Computed values

crystal & space group & theory & result \\
\hline
NaMgNiAtO6 & P312, trigonal & r²SCAN+U shifted to the HSE06 gap & refractive index perpendicular to the c axis at 589 nm 2.07; refractive index n in the crystallographic c direction at λ = 589 nm 1.80 \\
TlNiPaS3 & Cmcm, orthorhombic & r²SCAN shifted to the HSE06 gap & RI at 589 nm (along a) 3.71; RI at 589 nm (along b) 3.19; refractive index n in the crystallographic c direction at λ = 589 nm 4.41 \\